First-principles data

compound & space group & system & functional & remark & workfunction [eV] & measured \\
\hline
La2Y3 & R-3m & (11-20) surface, 7.2 Å film & r2SCAN+SOC & - & 2.89 & - \\
Sc3PtZn3Si2 & P-62m & (10-10) surface, 5.6 Å film & r2SCAN+SOC & - & 3.51 & - \\
rhombohedral PdRbF$_{6}$ (11$\bar{2}$0) surface & R$\bar{3}$m, #166 & film 11.6 angstroms in thickness & vdW-DF3-opt1 & - & 8.83 & - \\
monoclinic In$_{6}$NiRh$_{5}$ (001) surface & P2/m, #10 & film 6.8 angstroms in thickness & vdW-DF3-opt1 & doubtful: the k-mesh, or the interpolation on it, may be too coarse & 4.87 & - \\
rhombohedral AgPt$_{2}$Sc$_{4}$ (0001) surface & R$\bar{3}$m, #166 & film 22.2 angstroms in thickness & DFT (LDA) & - & 2.12 & - \\
MgIrZn & I4mm & (110) surface, 8.9 Å film & DFT-PBEsol & - & 4.45 & - \\
MnP-type NiSi & Pnma & (001) surface, 11.0 Å film & DFT-PBEsol & - & 4.47 & NiSi (Pnma): work function = 4.84 eV (approximate value) \\
tetragonal Bi$_{2}$Mg$_{4}$N (100) surface & I4/mmm, #139 & film 10.9 angstroms in thickness & DFT (LDA) & - & 4.05 & - \\